First-principles data

crystal, symmetry, system, theory, remark, result, expt.
zinc-blende CrSb, F-43m, -, AM05, -, DOS within ~0.4 eV of EF 0.469 states/eV per atom; degree of spin polarisation around EF 97.74 %; largest local magnetic moment (spin contribution) 3.434 μ_B, "CrSb (B8_1 (NiAs type), P63/mmc): ordered moment 2.7 μB (for Cr, given as 2S, below Neel point, neutron diffraction)"
AuPd9In2, Cmmm, external pressure of 6 GPa, AM05, doubtful, DOS within ~0.4 eV of EF 0.790 states/eV per atom, -
Fe5Pt2Ni4Ag, Pmm2, +2.25% shear strain between [010] and [001], TPSS, -, DOS within ~0.4 eV of EF 0.770 states/eV per atom; degree of spin polarisation around EF -49.51 %; largest local magnetic moment (spin contribution) 2.848 μ_B, -
vanadium diselenide (VSe2), P-3m1, +6.75% shear deformation between [11-20] and [1-100], DFT-r2SCAN, -, DOS within ~0.4 eV of EF 0.468 states/eV per atom; largest local magnetic moment (spin contribution) 1.259 μ_B, -
Sn2Si6C7Ge, P3m1, +2.4% biaxial strain in the (0001) plane, DFT (LDA), -, DOS within ~0.4 eV of EF 0.089 states/eV per atom; mean in-plane stress σ∥ (positive = tensile) 7.830 GPa, -
RbOs2O6 β-pyrochlore, -, -, DFT (LDA), -, DOS within ~0.4 eV of EF 0.605 states/eV per atom, -
Ga2PCl, P3m1, -, DFT-PBE, -, DOS within ~0.4 eV of EF 0.155 states/eV per atom, -
AuGaTe2, I4/mcm, -, DFT (LDA), -, DOS within ~0.4 eV of EF 0.293 states/eV per atom, -
lautite (CuAsS), -, -0.5% equibiaxial strain in (010), DFT-PBE, -, DOS within ~0.4 eV of EF 0.112 states/eV per atom; E_strain 0.442 meV atom⁻¹; mean in-plane stress σ∥ (positive = tensile) -0.596 GPa, -
AgZr2, Fd-3m, -, WC, -, DOS within ~0.4 eV of EF 1.329 states/eV per atom, -
NbSn3S8, Cmmm, external pressure of 1.5 GPa, rev-vdW-DF2, -, DOS within ~0.4 eV of EF 0.412 states/eV per atom, -
AlGaNSb, Pc, "+1.5% strain along [001], no Poisson relaxation", LAK, -, DOS within ~0.4 eV of EF 0.065 states/eV per atom, -